DFT results

r2SCAN meta-GGA predicts that Sc₂CoAl₄Si₂ (scandium cobalt aluminum silicide) (space group I4/mmm, No. 139) has a median phonon energy weighted by contribution to the resistivity at 77 K of 23 meV.
r2SCAN meta-GGA predicts that La₆Mg₂₃C (lanthanum magnesium carbide) (space group Fm-3m, No. 225) has a median phonon energy weighted by contribution to the resistivity at 77 K of 11 meV.
r2SCAN meta-GGA predicts that HfZrAl4 (space group F-43m) has a median phonon energy weighted by contribution to the resistivity at 77 K of 18 meV.
r2SCAN meta-GGA gives the Cu-Al compound CuAl (space group P2₁/m, No. 11) a median phonon energy weighted by contribution to the resistivity at 77 K of 13 meV.